PBEsol+DMFT run on tetragonal Hf1 Nb1 O6 Pb2 (#107) finished: theoretical energy band gap = 0.0 eV
HSE12s run on orthorhombic Ag1 Al2 Li1 Se8 Sn2 (#44), +0.5% strain applied along the [001] axis finished: theoretical energy band gap = 0.8 eV
r2SCAN meta-GGA run on orthorhombic Pd3 S1 (#63), -3% strain applied along the [100] axis finished: theoretical energy band gap = 0.0 eV
HSE06 hybrid DFT run on cubic zinc selenogallate (ZnGa₂Se₄) (#227) finished: theoretical energy band gap = 1.4 eV [experiment: ZnGa2Se4 (phase not stated): band gap 2.2 eV (298 K, approximate; structure uncertain)]